When the reaction GeCl2(g) + H* → GeHCl2* (insertion in a surface bond) at a surface Si atom on H-covered Si(001)-2×1 (2.36 nm² cell) is calculated with r2SCAN+rVV10, the ZPE correction to the activation energy relative to the adsorbed state is -0.02 eV, the zero-point correction to ETS − E(separated reactants) is -0.02 eV, the zero-point energy correction to the adsorption energy before reaction is 0.01 eV and the zero-point correction to the reaction energy (from the separated reactants to the product) is 0.04 eV.